{"compound": "Ca4Ga6O13(310) surface", "space_group": "No. 217", "method": "r²SCAN", "remark": "may be polar", "surface energy per unit area [J m-2]": 1.37}
{"compound": "PdV2O6", "space_group": "P-1", "system": "(10-1) surface", "method": "r2SCAN+U+rVV10", "surface energy per unit area [J m-2]": 0.91}